formula & case & theory & remark & minimum He ion energy needed to transfer the threshold recoil energy [eV] & minimum Ne ion energy needed to transfer the threshold recoil energy [eV] & minimum Ar ion energy needed to transfer the threshold recoil energy [eV] & minimum Kr ion energy needed to transfer the threshold recoil energy [eV] & minimum Xe ion energy needed to transfer the threshold recoil energy [eV] & threshold electron energy for knock-on ejection [keV] \\
\hline
initially bare GaAs(110), then modified (added Cl: 3.0 per nm²) & recoil ejection of As from the surface, kick along the outward normal to the As atom, which has 2 As-Ga and 1 As-As bonds to the surface and lies 0.50 Å below the highest atom, 1.35 nm² cell at 0 K & r2SCAN molecular dynamics & not checked against measurements; from the kinematics of one elastic head-on hit from behind, so not a sputtering threshold & 32.0 & 9.23 & 6.80 & 6.19 & 6.67 & 179 \\
clean Mo(100) surface & recoil ejection of Mo from the surface, outward normal recoil of the highest atom, an Mo with 9 Mo-Mo surface bonds, cell area 0.79 nm², 0 K & r2SCAN molecular dynamics & this method missed its lab check on differences between elements' cohesive energies; from the kinematics of one elastic head-on hit from behind, so not a sputtering threshold & 42.9 & 11.5 & 7.94 & 6.62 & 6.75 & 234 \\
initially bare diamond(100), with symmetric dimers (2×1), then modified (added F: 4.0 per nm²) & recoil ejection of F from the surface, topmost F, bonded to 1 surface C atom, initial velocity along the outward normal, 1.01 nm² supercell, T = 0 K & r2SCAN molecular dynamics & this method missed its lab check on differences between elements' cohesive energies; from the kinematics of one elastic head-on hit from behind, so not a sputtering threshold & 9.69 & 5.58 & 6.38 & 9.25 & 12.6 & 46.2 \\
initially clean Cu(110) surface with Br at a coverage of 11.2 × 10¹⁴ cm⁻² & recoil ejection of Br from the surface, Br recoil perpendicular to and away from the surface, outermost site, 2 Br–Cu surface bonds, cell area 0.72 nm², 0 K & r2SCAN molecular dynamics & this method missed its lab check on differences between elements' cohesive energies; from the kinematics of one elastic head-on hit from behind, so not a sputtering threshold & 24.0 & 6.78 & 4.91 & 4.37 & 4.64 & 140 \\
aminated monoclinic HfO2(001), with 3.8 bridging NH2 and 3.8 bridging OH per nm², then modified (added HCl: 0.9 per nm²) & recoil ejection of Cl from the surface, outward normal impulse on the chlorine atom, bound to 1 surface hafnium atom and recessed 0.25 Å from the highest atom, 1.06 nm² simulation cell at 0 K & r2SCAN molecular dynamics & not checked against measurements; it probably comes clear as an ion, and the cost of making it neutral is counted; from the kinematics of one elastic head-on hit from behind, so not a sputtering threshold & 16.6 & 6.54 & 6.07 & 7.24 & 9.03 & 89.8 \\
initially bare Al(111), then modified (added O: 14.5 per nm²) & recoil ejection of Al from the surface, kick along the outward normal to the Al atom, which has 9 Al-Al and 3 Al-O bonds to the surface and lies 0.72 Å below the highest atom, 0.83 nm² cell at 0 K & r2SCAN molecular dynamics & this method missed its lab check on differences between elements' cohesive energies; from the kinematics of one elastic head-on hit from behind, so not a sputtering threshold & 22.2 & 10.2 & 10.4 & 13.5 & 17.6 & 111 \\